DFT results

| compound | symmetry | system | functional | mean electron effective mass [m_e] |
|---|---|---|---|---|
| W2S3Te | P2/m | sheet, 2 layers | LDA | 0.56 |
| orthorhombic Cs4HF2Br | Pmmm | - | HSEsol | 0.64 |